Computed values

ordered Ga$_{0.5}$Al$_{0.5}$N (Cm, No. 8), neutral $\mathrm{v_{Ga}}$ center (site 1 of 3), 36-atom supercell by r2SCAN meta-GGA → mean radial displacement of the defect's first coordination shell (positive outward) 0.156 Å, greatest distance moved by any host atom 0.192 Å
MgCdSn$_{2}$O$_{6}$ (R3, No. 146) by HSE06@PBE → calculated largest eigenvalue gap in the neighborhood of the Fermi level 3.334 eV, calculated HOMO-LUMO gap 3.334 eV
lonsdaleite (C) (P63/mmc), As substituting for C, 1 in 48 by r2SCAN meta-GGA (remark: doubtful: it includes the strain energy of another functional's geometry) → substitution energy 9.9 eV
Zr3Ta3Al2C4 (P-3m1), N substituting for C (site 2 of 2), 25% N by LAK → electronic density of states near the Fermi level (within about 0.4 eV) 0.307 states/eV per atom
Th$_{2}$Ga (I4/mcm, No. 140) by GGA-PBEsol → electronic density of states near the Fermi level (within about 0.4 eV) 1.048 states/eV per atom
KLaC$_{2}$O$_{6}$ (Cm, No. 8), (010) slab, 7.8 Å thick film by GGA-PBEsol → ⟨d$_{NN}$⟩ 1.536 Å, z$_{max}$ − z$_{min}$ of the slab's atomic positions 7.462 Å, separation of the closest pair of atoms 1.241 Å
Ga2Al4PAs5 (P3m1), neutral Al vacancy (site 4 of 4), 36-atom cell, from the pure elements by GGA-PBEsol → ΔE$_{f}$ 3.9 eV
Zn2Sn2Se3Te3 (Cm), sheet, 1 layer by PBE+D3(BJ) (remark: doubtful) → work function φ 4.7 eV
Nb$_{2}$CN (P3m1, No. 156), (11$\bar{2}$0) slab, 9.8 Å thick film by PW91 → work function φ 3.8 eV
LaAgO$_{2}$ (R$\bar{3}$m, No. 166), $\mathrm{Ba_{La}}$ center, 1 of 7 replaced by GGA-PBE → lattice parameter a 3.874 Å, c-axis length 18.59 Å, mean dopant-site bond length (CN = 6) 2.669 Å, volume change per atom 2.201 %
ordered W$_{0.25}$Mo$_{0.75}$S$_{2}$ (Pmm2, No. 25), neutral $\mathrm{Mo_{i}}$ center, 24-atom supercell by optB86b-vdW → highest spin moment of any atom 0.001 μ_B
MgHf$_{2}$N$_{3}$I (P4/mmm, No. 123) by r2SCAN meta-GGA → V/N 15 Å³/atom